Simulation summary

InGaAl4As6 (P2, #3), Sn_As defect (next to 4 Al), 1 of 12 replaced / GGA-PBEsol / substitution energy: 2.04 eV
Ga5AlP6 (C222, #21), Si_P defect (next to 4 Ga), 1 of 12 replaced / PET-OMAD-S (machine-learned potential) / substitution energy: 1.62 eV
ordered In0.5Ga0.5Te (P-6m2, #187), Hg_In defect, 1 of 8 replaced / PBE+D3(BJ) / substitution energy: 0.57 eV
CoNiSi4 (R-3m, #166), Ge_Si defect (4-fold site), 1 of 16 replaced / GGA-PBEsol / substitution energy: 0.63 eV
InGaN2 (Cm), P substituting for N (site 6 of 6), 1 in 18 / r2SCAN+D3(BJ) / substitution energy: 1.56 eV
ZrWS3Se (P3m1, #156), Fe_W defect, 1 of 4 replaced / rev-vdW-DF2 / substitution energy: 2.43 eV
alpha′-Ag3In (Pm-3m, #221), Ge_In defect, 1 of 8 replaced / GGA-PBE / substitution energy: 0.53 eV
Li3Zn (Fm-3m, #225), Bi_Zn defect, 1 of 8 replaced / GGA-PBEsol / substitution energy: -1.75 eV
MgZnSnGeO6 (R3, #146), Al_Zn defect, 1 of 4 replaced / r2SCAN+rVV10 / substitution energy: -1.50 eV
D019 Ti3Al, In_Al defect, 1 of 6 replaced / r2SCAN meta-GGA / substitution energy: 0.55 eV
Mo6IrAu (Pm-3, #200), In_Au defect, 1 of 4 replaced / SevenNet-l3i5 (machine-learned potential) / substitution energy: 0.03 eV
hexagonal WC, O_C defect, biaxial ε∥ = -1.5% on (0001), doping level 1/18 / GGA-PBEsol / substitution energy: -1.76 eV
TaMoN2 (P3, #143), vanadium at the molybdenum position (site 2 of 3), 1 of 9 replaced / GGA-PBEsol / substitution energy: -1.80 eV
Cs2PdCl4 (P4/mmm, #123), Ga_Pd defect, 1 of 4 replaced / GGA-PBEsol / substitution energy: -0.70 eV
AlGaNP (R3m, #160), Si_P defect, 1 of 7 replaced / GGA-PBE (remark: doubtful: it includes the strain energy of another functional's geometry) / substitution energy: 2.41 eV
InBP2 (R3m, #160), Te_P defect (4-fold site), 1 of 14 replaced / r2SCAN meta-GGA / substitution energy: 2.09 eV
Ti8C5 (R-3m, #166), O_C defect (site 2 of 3), 1 of 20 replaced / MACE-MPA-0 (machine-learned potential) / substitution energy: -3.93 eV
Ti3MoCN3 (Amm2, #38), W_Mo defect, 1 of 4 replaced / r2SCAN meta-GGA (remark: doubtful: it includes the strain energy of another functional's geometry) / substitution energy: 0.35 eV
Sn7Ge (P-43m), P substituting for Ge, 1 in 4 / DFT-LDA / substitution energy: 0.51 eV
Be3ZnO3Se (Pm, #6), In_Zn defect, 1 of 4 replaced / GGA-PBEsol / substitution energy: 1.40 eV
ordered In0.2Al0.8Sb (Cm, #8), Cd_Al defect (site 3 of 4), 1 of 12 replaced / GGA-PBE (remark: doubtful: it includes the strain energy of another functional's geometry) / substitution energy: 0.59 eV
PdCoIr2Si8 (Cmmm, #65), Fe_Ir defect, 1 of 4 replaced / r2SCAN meta-GGA / substitution energy: 1.30 eV
willemite-II Si3N4 (I-43d), O substituting for N, 1 in 16 / WC (remark: doubtful: it includes the strain energy of another functional's geometry) / substitution energy: 0.85 eV
P, Si_P defect in a sheet, 1 of 32 replaced / GGA-PBEsol / substitution energy: 1.10 eV
ordered Sn0.125Si0.375Ge0.5 (P3m1, #156), Bi_Ge defect (site 3 of 4), 1 of 16 replaced / GGA-PBEsol / substitution energy: 1.18 eV
Sr2BN2Br (R-3m, #166), O_Br defect, 1 of 4 replaced / GGA-PBEsol / substitution energy: 2.08 eV
WMoS2Se2 (P3m1, #156), Cl_Se defect (next to 3 Mo), 1 of 8 replaced / PBE+D3(BJ) / substitution energy: 0.78 eV
W2MoVS8 (Pmm2, #25), Re_W defect (site 1 of 2), 1 of 4 replaced / MACE-MPA-0 (machine-learned potential) (remark: doubtful: it includes the strain energy of another functional's geometry) / substitution energy: 1.49 eV
pyrochlore AgSbO3, Sn_Sb defect, 1 of 8 replaced / GGA-PBEsol / substitution energy: 0.72 eV
hexagonal La2O3 (P-3m1), Zr substituting for La, 1 in 12 / GGA-PBE (remark: doubtful) / substitution energy: 2.16 eV
AuInGa (F-43m), Zn substituting for In, 1 in 8 / GGA-PBEsol / substitution energy: 0.20 eV
TaN (P-6m2, #187), Nb_Ta defect, biaxial ε∥ = -2.4% on (0001), doping level 1/18 / MACE-MPA-0 (machine-learned potential) / substitution energy: 0.00 eV